Computed values

Formula	Space group	System	Theory	Room-temperature resistivity [micro-ohm cm]	measured
tetragonal RbIn₄	I4/mmm, No. 139	-	r2SCAN	22.7	-
orthorhombic RuIr	Pmma, No. 51	-	r2SCAN	8.1	-
monoclinic TiVGe₂Si₂	C2, No. 5	cell parameters taken from TiNbGe₂Si₂	r2SCAN	24.6	-
cubic PdCu₇	Fm3̄m, No. 225	-	PBEsol	2.4	-
rhombohedral SrCu₂Ge	R3̄m, No. 166	-	r2SCAN	22.0	-
rhombohedral Li₂BaMg₂Ga₂	R3̄m, No. 166	cell parameters taken from Li₂BaMg₂Si₂	PBEsol	54.4	-
Sc2O	I41/amd	-	PBEsol	54.9	-
tetragonal TaV₄Mo₃	P4/mmm, No. 123	-	r2SCAN	14.7	-
monoclinic Ti₄GaSn	C2/m, No. 12	-	PBEsol	35.1	-
orthorhombic NiCu₅Sn₂	Amm2, No. 38	cell parameters taken from AgCu₅Sn₂	PBEsol	15.8	-
BaInZn2Ge	Imm2	-	PBEsol	26.6	-
hexagonal ZrSe	P6₃/mmc, No. 194	-	PBEsol	27.8	-
tetragonal Pt₂AgCu	P4mm, No. 99	-	PBEsol	8.7	-
NbV3CN3	P3m1	-	r2SCAN	29.8	-
hexagonal Au₃Ni	P6₃/mmc, No. 194	-	PBEsol	4.6	-
tetragonal Sr₂In	I4/mmm, No. 139	-	PBEsol	35.5	-
tetragonal PdInSn	P4₂/mmc, No. 131	-	r2SCAN	10.5	-
tetragonal CaAg₃Si	I4mm, No. 107	-	r2SCAN	20.9	-
tetragonal ZrV₄Mo₃	P4/mmm, No. 123	-	PBEsol	26.1	-
tetragonal Y₃Pd₂Ga	P4/mmm, No. 123	-	PBEsol	29.1	-
fluorite-type cobalt disilicide	Fm3̄m, No. 225	(001) in-plane biaxial strain of +2%, no out-of-plane cell relaxation	r2SCAN	10.4	unstrained CoSi2 (fluorite, Fm-3m): resistivity 15 μΩ cm (298 K, approximate)
trigonal Y₂Zn₆Sn	P3̄m1, No. 164	-	PBEsol	35.5	-
hexagonal Zr₂GaN	P6₃/mmc, No. 194	-	r2SCAN	29.4	-
tetragonal ZrTaAg	P4/nmm, No. 129	-	PBEsol	27.1	-
TaPd6Zn	P4/mmm	-	r2SCAN	15.7	-
orthorhombic Cu₂Ni	Cmcm, No. 63	cell parameters taken from Cu₂Al	r2SCAN	4.0	-
orthorhombic ordered TiTa₀.₅Nb₀.₅C₂	Pmmm, No. 47	-	PBEsol	15.8	-
HfTaTi2N4	Pmm2	-	r2SCAN	29.4	-
VRh2Ir	P4/mmm	-	r2SCAN	10.2	-
hexagonal TaNi₆Ga	P6̄m2, No. 187	-	PBEsol	31.3	-
orthorhombic Ti₂LiAl₃	Cmmm, No. 65	cell parameters taken from Ti₂ZnAl₃	PBEsol	20.2	-
tetragonal TiMo₂Ru	I4/mmm, No. 139	-	r2SCAN	19.8	-